Simulation summary

Within HSE06 on r²SCAN geometries, an O atom (bonded to 1 In and 2 Ga; to 1 In, 1 Ga and 2 Zn without the defect; 2.53 Å from the defect) at interstitial H (charge -1; as a hydroxyl; nearest metals Ga at 2.4 Å, In at 2.4 Å, Zn at 2.4 Å, In at 2.7 Å and Ga at 3.4 Å) in amorphous InGaZnO4 (cooled at 3 K/ps) (remark: such values missed their lab check; a learned potential made the glass; metals trap two of the electrons, and in HSE06 such forms are almost never as stable as charge +1; includes a lasting rearrangement of the glass) is found to have a C_Q (e²qQ/h) of ¹⁷O of 5.44 MHz.